| Crystal | Symmetry | Functional | Remark | Result |
|---|---|---|---|---|
| TaCa2Na3O6 | Fddd | r²SCAN | - | band-gap shift per unit pressure 9.5 meV/GPa; calculated band gap volume deformation potential -0.88 eV; calculated rate of change of the minimum vertical gap with the natural logarithm of volume -0.59 eV; modulus of hydrostatic compression 92.7 GPa |
| GaCu6Ge | P-6m2 | r²SCAN | metallic, and in good metals electrons carry most of the heat | electronic thermal conductivity κe at 300 K estimated using the Wiedemann-Franz law 110 W/m·K; bulk/shear modulus ratio 2.79; longitudinal sound velocity vL 4.93 km s⁻¹; shear sound velocity 2.43 km s⁻¹; Debye velocity 2.73 km s⁻¹; θD 352 K; glass limit of κ_lat 1.0 W/m·K |
| IrLaSb | Pnma | r²SCAN | - | colour parameter L* 69; CIELAB red-green coordinate a* 2; CIELAB yellow-blue coordinate b* -5; chroma (C*ab) 6 |
| W3VCs2O12 | R-3m | r2SCAN+U | - | electron DOS mass mde 1.4 m_0; Nc at 300 K 3.9e+19 cm⁻³; E(next same-spin CB) − E(lowest CB) 0.00 eV; energy separation to the opposite-spin conduction band minimum 0.32 eV; effective mass of holes 3.6 m_0; valence band DOS mass 1.8 m_0 |
| Ga3Ag2Ba | Cmcm | r²SCAN | - | Ba 5p PDOS per atom integrated over occupied states 5.9; centroid of the occupied Ba 5p PDOS (EF = 0) -14.10 eV; Ag 4d PDOS per atom integrated over occupied states 9.7; centroid of the occupied Ag 4d PDOS (EF = 0) -5.46 eV; Ga 4s PDOS per atom integrated over occupied states 1.3; centroid of the occupied Ga 4s PDOS (EF = 0) -6.57 eV |
| MoLiNa2Cl6 | R3 | r2SCAN+U | - | Mo–Cl nearest-neighbor distance 2.48 Å; Li–Cl nearest-neighbor distance 2.51 Å; Na–Cl nearest-neighbor distance 2.74 Å |
| C11H7ClFN3O | P-1 | r2SCAN+rVV10 | - | Vzz(O) -15.9 ×10²¹ V/m²; electric field gradient asymmetry η at the oxygen nucleus 0.14; abs(CQ) for O 9.81 MHz; highest NQR transition frequency for O 2.93 MHz; Vzz(Cl) 34.9 ×10²¹ V/m²; electric field gradient asymmetry η at the chlorine nucleus 0.13 |
| TlK3Cs2Cl6 | C2/m | r2SCAN+rVV10 | - | electron DOS mass mde 1.1 m_0; Nc at 300 K 3e+19 cm⁻³; CB1–CB2 separation 0.44 eV; effective mass of holes 5.0 m_0; valence band DOS mass 5.1 m_0; effective density of states at the valence band edge at 300 K 2.9e+20 cm⁻³ |